Calculated properties

Ti₂TaVO₈ in Pmm2, orthorhombic by GGA-PBEsol → net moment 0.1 μB/atom
FeNiZnSn (110) surface in P4mm, tetragonal, 8.6 Å thick layer by GGA-PBE → net moment 0.7 μB/atom
alpha-MoCl₃ in C2/m, monoclinic by rev-vdW-DF2 → net moment 0.2 μB/atom
bcc Fe by GGA-PBE → net moment 2.2 μB/atom; vs experiment: saturation moment per atom 2.219 μB (0 K)
CoRhAl₂ (110) surface in P4/mmm, tetragonal, 4.2 Å thick layer by GGA-PBE (remark: doubtful) → net moment 0.2 μB/atom
Cr₃NiSb₄ in P3̄m1, trigonal by GGA-PBEsol → net moment 1.0 μB/atom
Ni (001) surface, 19.3 Å thick layer by GGA-PBE → net moment 0.6 μB/atom
L10 FePd (110) surface, 15.3 Å thick layer by GGA-PBE → net moment 1.7 μB/atom
Fe₃Ni₂ (100) surface in C2/m, monoclinic, 5.8 Å thick layer by GGA-PBE → net moment 1.9 μB/atom
Mn₂AlAs (100) surface in P2₁, monoclinic, 9.4 Å thick layer by r²SCAN → net moment 1.5 μB/atom
Fe₂CoNi (110) surface in P4/mmm, tetragonal, 4.1 Å thick layer by GGA-PBEsol → net moment 2.1 μB/atom
HfMnGe (101̄0) surface in P6̄2m, hexagonal, 11.3 Å thick layer by GGA-PBEsol → net moment 0.7 μB/atom
Co₂C (100) surface in Pnnm, orthorhombic, 8.6 Å thick layer by r²SCAN → net moment 0.4 μB/atom
FeNiTlS₂ in I4̄m2, tetragonal by RPBE (remark: not the ground state) → net moment 0.4 μB/atom
Mn3Pd2Au in Cmmm, (010) surface, 18.1 Å film by GGA-PBE → net moment 2.2 μB/atom
TiVO₄ in Pmc2₁, orthorhombic by LDA+U → net moment 0.2 μB/atom